First-principles data

At the r²SCAN-D4//ωB97X-D3(BJ) level, the gas-phase dissociative electron attachment e⁻ + ReO(NMe2) → ReO + NMe2⁻ (remark: not checked against measurements; a ground state's spin is unsure; lacks the spin-orbit correction) shows a thermodynamic threshold (T = 0 K) of 3.62 eV. At the ωB97M-V//ωB97X-D3(BJ) level, electron-impact ion-pair formation from gas-phase RuClBr$_3$ giving RuClBr$_2$⁺ and Br⁻ (remark: not checked against measurements; a ground state's spin is unsure) shows a thermodynamic threshold (T = 0 K) of 8.04 eV.